In2MgSeSTe2 (Pc, no. 7); PBE0+SOC (remark: doubtful: it includes the strain energy of another functional's geometry); total energy with respect to the P1 configuration with 67% unlike-atom pairs: 12.84 meV/atom
Al2AgCuS3Te (P1, no. 1), 50% unlike-species pairs, P1 ordering; r2SCAN meta-GGA; total energy with respect to the P1 configuration with 67% unlike-atom pairs: 51.92 meV/atom